Rb3NaAuICl2 in Pm, [100]–[010] shear strain: +1.5% | DSH+SOC | theoretical band gap: 4.6 eV
KLaIn2I5Cl in P1 | hybrid DFT (HSE06) | theoretical band gap: 3.4 eV
BaCu2Al in C2/m | r²SCAN+D3(BJ)-ATM | theoretical band gap: 0.0 eV
B5N4As in I-4, in the B5N4P lattice | hybrid DFT (HSE06) | theoretical band gap: 4.2 eV
Sc2In2S in R-3m, under uniaxial strain of -1.5% in the [11-20] direction | r²SCAN+SOC | theoretical band gap: 0.0 eV
MgLaNi2As2 in P-3m1 | DFT-PBEsol | theoretical band gap: 0.0 eV
ZrIrCu in Cmcm | DFT-PBEsol | theoretical band gap: 0.0 eV
In2AlBN4 in I-4 | DFT-PBEsol | theoretical band gap: 1.4 eV